Simulation summary

A Zn atom (bonded to 5 O; to 4 O without the defect; 3.49 Å from the defect) at interstitial H (charge +1; as a hydroxyl; nearest metals Zn at 2.5 Å, Zn at 2.5 Å, In at 2.6 Å, Zn at 2.7 Å and Ga at 3.1 Å) in am-InGaZnO4 was studied in HSE06 on r²SCAN geometries (remark: such values missed their lab check; a learned potential made the glass; includes a lasting rearrangement of the glass), where its nuclear quadrupole coupling constant C_Q of ⁶⁷Zn equals 23.2 MHz.